Calculated properties

| compound | system | theory | remark | initial-state O 1s binding-energy shift (relative to its element's mean in the defect-free film) [eV] | initial-state O 1s binding-energy shift (relative to the same atom without the defect) [eV] |
|---|---|---|---|---|---|
| non-crystalline In-Zn oxide of metal composition In:Zn = 2:1 | O atom (bonded to 3 In and 1 Zn; 2.76 Å from the defect) at an O vacancy (charge +2; the missing O was bonded to 2 In and 2 Zn; nearest metals Zn at 2.1 Å, In at 2.4 Å, Zn at 2.5 Å, In at 2.7 Å and In at 3.2 Å) | r2SCAN | not checked against measurements; a learned potential made the glass; without the cell's charged background, about 0.2 eV higher per unit of positive charge; with the core hole its sign may differ | 0.41 | 0.26 |
| non-crystalline In-Ga oxide of metal composition In:Ga = 2:1 | O atom (bonded to 3 In and 1 Ga; 2.89 Å from the defect) at an O vacancy with one H 4.4 Å away (charge +1; as H on metal; the missing O was bonded to 1 In and 2 Ga; the metals nearest to the vacant site are Ga at 2.1 Å, Ga at 2.5 Å, In at 2.7 Å, In at 3.1 Å and Ga at 3.2 Å) | r2SCAN | not checked against measurements; a learned potential made the glass; without the cell's charged background, about 0.2 eV higher per unit of positive charge; with the core hole its sign may differ | 0.27 | 0.01 |
| low-density amorphous InGaZnO₄ (5.24 g/cm³) | O atom (bonded to 2 Ga and 1 Zn; 3.87 Å from the defect) at an O vacancy with one H 4.2 Å away (charge -1; as H on metal; the missing O was bonded to 2 In and 1 Zn; the metals nearest to the vacant site are In at 1.6 Å, In at 1.8 Å, Zn at 2.2 Å, Zn at 2.6 Å and In at 3.4 Å) | r2SCAN | not checked against measurements; a learned potential made the glass; metals trap two of the electrons, and in HSE06 such forms are almost never as stable as charge +1; without the cell's charged background, about 0.2 eV higher per unit of positive charge; with the core hole its sign may differ | -0.48 | 0.13 |
| non-crystalline In-Ga oxide of metal composition In:Ga = 1:2 | O atom (bonded to 3 Ga; to 4 Ga without the defect; 2.91 Å from the defect) at interstitial H (charge -1; as a hydroxyl; nearest metals Ga at 2.4 Å, In at 2.6 Å, Ga at 2.7 Å, Ga at 2.8 Å and Ga at 3.1 Å) | r2SCAN | not checked against measurements; a learned potential made the glass; metals trap two of the electrons, and in HSE06 such forms are almost never as stable as charge +1; includes a lasting rearrangement of the glass; without the cell's charged background, about 0.2 eV higher per unit of positive charge; with the core hole its sign may differ | -0.24 | -1.17 |
| non-crystalline In-Zn oxide of metal composition In:Zn = 1:3 | O atom (neighbours Zn at 1.90 Å (which has 4 O), Zn at 2.02 Å (4 O), Zn at 2.04 Å (4 O), In at 2.07 Å (5 O); 2.38 Å from the defect) at an O vacancy (charge +2; the missing O was bonded to 2 In and 2 Zn; nearest metals Zn at 2.3 Å, Zn at 2.4 Å, In at 2.5 Å, In at 2.6 Å and Zn at 2.9 Å) | r2SCAN | not checked against measurements; a learned potential made the glass; without the cell's charged background, about 0.2 eV higher per unit of positive charge; with the core hole its sign may differ | 0.54 | 0.53 |
| non-crystalline In-Zn oxide of metal composition In:Zn = 1:5 | O atom (bonded to 3 In and 1 Zn; 3.13 Å from the defect) at an O vacancy holding one H (charge -1; as H on metal; the missing O was bonded to 2 In and 2 Zn; nearest metals Zn at 1.8 Å, In at 2.3 Å, In at 2.4 Å, Zn at 2.7 Å and Zn at 3.6 Å) | r2SCAN | not checked against measurements; a learned potential made the glass; it may ionize in a larger cell; metals trap two of the electrons, and in HSE06 such forms are almost never as stable as charge +1; without the cell's charged background, about 0.2 eV higher per unit of positive charge; with the core hole its sign may differ | 0.27 | -0.05 |
| amorphous phase of In-Ga-Zn-O with 3:1:1 cation stoichiometry | O atom (bonded to 3 In and 1 Zn; 3.46 Å from the defect) at interstitial H (charge -1; as H on metal; nearest metals Zn at 1.6 Å, In at 2.0 Å, In at 2.7 Å, Ga at 3.1 Å and In at 3.4 Å) | r2SCAN | not checked against measurements; a learned potential made the glass; usually not the lowest form at this charge; without the cell's charged background, about 0.2 eV higher per unit of positive charge; with the core hole its sign may differ | -0.09 | -0.16 |
| amorphous Ga-Zn oxide (Ga:Zn = 5:1) | O atom (bonded to 2 Ga and 1 Zn; 2.50 Å from the defect) at an O vacancy (charge +2; the missing O was bonded to 3 Ga; nearest metals Ga at 2.3 Å, Ga at 2.3 Å, Ga at 2.9 Å, Ga at 3.0 Å and Zn at 3.3 Å) | r2SCAN | not checked against measurements; a learned potential made the glass; includes a lasting rearrangement of the glass; without the cell's charged background, about 0.2 eV higher per unit of positive charge; with the core hole its sign may differ | -0.11 | 0.47 |
| non-crystalline Ga-Zn oxide of metal composition Ga:Zn = 2:1 | O atom (bonded to 2 Ga and 1 Zn; 3.99 Å from the defect) at interstitial H (charge -1; as H on metal; nearest metals Zn at 1.6 Å, Ga at 1.8 Å, Ga at 2.9 Å, Zn at 3.1 Å and Zn at 3.2 Å) | r2SCAN | not checked against measurements; a learned potential made the glass; usually not the lowest form at this charge; without the cell's charged background, about 0.2 eV higher per unit of positive charge; with the core hole its sign may differ | -0.69 | -0.12 |
| amorphous phase of In-Ga-Zn-O with 1:4:1 cation stoichiometry | O atom (bonded to 2 Ga and 1 Zn; 3.66 Å from the defect) at an O vacancy holding two H (charge 0; as two H on metals; the missing O was bonded to 3 Ga; nearest metals Ga at 2.1 Å, Ga at 2.3 Å, Ga at 2.9 Å, Zn at 3.0 Å and Ga at 3.2 Å) | r2SCAN | not checked against measurements; a learned potential made the glass; includes a lasting rearrangement of the glass; with the core hole its sign may differ | -0.35 | -0.18 |
| amorphous In-Ga-Zn oxide (In:Ga:Zn = 1:2:1) | O atom (bonded to 2 Ga and 2 Zn; 3.15 Å from the defect) at an O vacancy holding one H (charge -1; as H on metal; the missing O was bonded to 1 In, 1 Ga and 1 Zn; nearest metals Ga at 1.6 Å, Zn at 1.7 Å, In at 2.5 Å, Zn at 3.2 Å and Ga at 3.2 Å) | r2SCAN | not checked against measurements; a learned potential made the glass; metals trap two of the electrons, and in HSE06 such forms are almost never as stable as charge +1; without the cell's charged background, about 0.2 eV higher per unit of positive charge; with the core hole its sign may differ | 0.07 | -0.47 |
| amorphous In-Zn oxide (In:Zn = 1:2) | O atom (of a hydroxyl; neighbours Zn at 2.07 Å (which has 5 O), In at 2.25 Å (5 O), In at 2.26 Å (4 O); H at 0.993 Å; 0.99 Å from the defect) at interstitial H (charge -1; as a hydroxyl; nearest metals Zn at 2.4 Å, Zn at 2.4 Å, Zn at 2.4 Å, Zn at 2.4 Å and In at 2.5 Å) | r2SCAN | not checked against measurements; a learned potential made the glass; it may ionize in a larger cell; metals trap two of the electrons, and in HSE06 such forms are almost never as stable as charge +1; without the cell's charged background, about 0.2 eV higher per unit of positive charge; with the core hole its sign may differ | 0.82 | 0.64 |
| amorphous phase of In-Ga-Zn-O with 3:2:1 cation stoichiometry | O atom (bonded to 2 In, 1 Ga and 1 Zn; 3.88 Å from the defect) at an O vacancy holding two H (charge +2; as one H on metal and a hydroxyl; the missing O was bonded to 2 In, 1 Ga and 1 Zn; nearest metals Zn at 1.8 Å, Ga at 1.9 Å, In at 2.8 Å, In at 2.8 Å and In at 3.2 Å) | r2SCAN | not checked against measurements; a learned potential made the glass; without the cell's charged background, about 0.2 eV higher per unit of positive charge; with the core hole its sign may differ | 0.28 | 0.29 |
| amorphous phase of In-Ga-Zn-O with 5:1:6 cation stoichiometry | O atom (bonded to 1 In, 1 Ga and 2 Zn; 2.88 Å from the defect) at interstitial H (charge -1; as a hydroxyl; nearest metals Zn at 2.3 Å, In at 2.5 Å, Ga at 2.8 Å, In at 3.0 Å and Zn at 3.2 Å) | r2SCAN | not checked against measurements; a learned potential made the glass; it may ionize in a larger cell; metals trap two of the electrons, and in HSE06 such forms are almost never as stable as charge +1; includes a lasting rearrangement of the glass; without the cell's charged background, about 0.2 eV higher per unit of positive charge; with the core hole its sign may differ | -0.05 | -0.09 |
| amorphous phase of In-Ga-Zn-O with 3:1:2 cation stoichiometry | O atom (bonded to 2 In and 2 Zn; 3.64 Å from the defect) at an O vacancy with one H 2.8 Å away (charge -1; as H on metal; the missing O was bonded to 1 In, 1 Ga and 2 Zn; the metals nearest to the vacant site are Ga at 1.5 Å, In at 1.8 Å, Zn at 2.7 Å, Zn at 2.9 Å and Zn at 3.0 Å) | r2SCAN | not checked against measurements; a learned potential made the glass; it may ionize in a larger cell; metals trap two of the electrons, and in HSE06 such forms are almost never as stable as charge +1; without the cell's charged background, about 0.2 eV higher per unit of positive charge; with the core hole its sign may differ | 0.39 | 0.03 |
| non-crystalline In-Zn oxide of metal composition In:Zn = 5:1 | O atom (bonded to 4 In; 2.92 Å from the defect) at an O vacancy (charge +2; the missing O was bonded to 3 In; nearest metals In at 2.5 Å, In at 2.6 Å, In at 2.6 Å, In at 3.4 Å and In at 3.4 Å) | r2SCAN | not checked against measurements; a learned potential made the glass; without the cell's charged background, about 0.2 eV higher per unit of positive charge; with the core hole its sign may differ | 0.22 | 0.22 |
| non-crystalline In-Ga oxide of metal composition In:Ga = 3:1 | O atom (bonded to 1 In and 2 Ga; to 2 Ga without the defect; 2.45 Å from the defect) at interstitial H (charge -1; as H on metal; nearest metals Ga at 1.7 Å, In at 2.3 Å, Ga at 2.9 Å, Ga at 3.2 Å and In at 3.3 Å) | r2SCAN | not checked against measurements; a learned potential made the glass; usually not the lowest form at this charge; without the cell's charged background, about 0.2 eV higher per unit of positive charge; with the core hole its sign may differ | -0.30 | -0.13 |
| amorphous In-Ga-Zn oxide (In:Ga:Zn = 2:1:2) | O atom (bonded to 1 Ga and 2 Zn; 2.98 Å from the defect) at interstitial H (charge -1; as H on metal; nearest metals Ga at 1.7 Å, In at 1.8 Å, Zn at 3.0 Å, In at 3.0 Å and Zn at 3.1 Å) | r2SCAN | not checked against measurements; a learned potential made the glass; usually not the lowest form at this charge; includes a lasting rearrangement of the glass; without the cell's charged background, about 0.2 eV higher per unit of positive charge; with the core hole its sign may differ | -0.01 | -0.17 |
| non-crystalline Ga-Zn oxide of metal composition Ga:Zn = 1:1 | O atom (bonded to 2 Ga and 1 Zn; 3.15 Å from the defect) at interstitial H (charge -1; as H on metal; nearest metals Zn at 1.7 Å, Zn at 1.8 Å, Ga at 3.0 Å, Ga at 3.1 Å and Ga at 3.1 Å) | r2SCAN | not checked against measurements; a learned potential made the glass; usually not the lowest form at this charge; without the cell's charged background, about 0.2 eV higher per unit of positive charge; with the core hole its sign may differ | -0.30 | -0.04 |
| non-crystalline In-Ga oxide of metal composition In:Ga = 1:5 | O atom (bonded to 2 Ga; to 3 Ga without the defect; 2.95 Å from the defect) at an O vacancy (charge 0; the missing O was bonded to 1 In and 2 Ga; nearest metals Ga at 1.4 Å, In at 1.7 Å, Ga at 2.6 Å, Ga at 3.5 Å and Ga at 3.5 Å) | r2SCAN | not checked against measurements; a learned potential made the glass; includes a lasting rearrangement of the glass; with the core hole its sign may differ | -0.67 | -1.06 |
| amorphous In-Ga-Zn oxide (In:Ga:Zn = 1:3:6) | O atom (bonded to 2 Ga and 1 Zn; 3.14 Å from the defect) at an O vacancy (charge 0; the missing O was bonded to 2 Ga and 1 Zn; nearest metals Ga at 1.5 Å, Ga at 1.6 Å, Zn at 2.4 Å, Ga at 3.3 Å and Zn at 3.5 Å) | r2SCAN | not checked against measurements; a learned potential made the glass; with the core hole its sign may differ | -0.33 | -0.26 |
| non-crystalline Ga-Zn oxide of metal composition Ga:Zn = 1:5 | O atom (bonded to 1 Ga and 3 Zn; to 1 Ga and 2 Zn without the defect; 2.94 Å from the defect) at an O vacancy holding two H (charge 0; as two H on metals; the missing O was bonded to 1 Ga and 3 Zn; nearest metals Ga at 1.8 Å, Zn at 2.0 Å, Zn at 2.7 Å, Zn at 2.8 Å and Zn at 3.1 Å) | r2SCAN | not checked against measurements; a learned potential made the glass; with the core hole its sign may differ | 0.06 | 0.29 |
| amorphous phase of In-Ga-Zn-O with 2:3:1 cation stoichiometry | O atom (bonded to 3 Ga; 3.32 Å from the defect) at interstitial H (charge -1; as H on metal; nearest metals In at 1.7 Å, Zn at 2.7 Å, Zn at 2.9 Å, Ga at 3.3 Å and Ga at 3.8 Å) | r2SCAN | not checked against measurements; a learned potential made the glass; usually not the lowest form at this charge; includes a lasting rearrangement of the glass; without the cell's charged background, about 0.2 eV higher per unit of positive charge; with the core hole its sign may differ | 0.28 | -0.01 |
| amorphous phase of In-Ga-Zn-O with 2:1:3 cation stoichiometry | O atom (bonded to 2 In and 1 Zn; 3.53 Å from the defect) at an O vacancy holding two H (charge 0; as two H on metals; the missing O was bonded to 4 In; nearest metals In at 2.2 Å, In at 2.3 Å, In at 2.4 Å, In at 2.8 Å and Zn at 3.0 Å) | r2SCAN | not checked against measurements; a learned potential made the glass; with the core hole its sign may differ | -0.46 | 0.06 |